crystal, system, method, remark, quadrupole coupling C_Q of ¹⁷O [MHz], field-gradient asymmetry η
amorphous oxide with a metal composition of In:Ga:Zn = 1:3:6, "O atom (bonded to 1 In and 3 Zn; 3.22 Å from the defect) at an O vacancy holding one H (charge -1; as H on metal; the missing O was bonded to 1 In, 1 Ga and 1 Zn; nearest metals Ga at 2.1 Å, Zn at 2.3 Å, Zn at 3.1 Å, In at 3.4 Å and Zn at 3.5 Å)", r²SCAN, "such values missed their lab check; a learned potential made the glass; it may ionize in a larger cell; metals trap two of the electrons, and in HSE06 such forms are almost never as stable as charge +1", 2.64, 0.46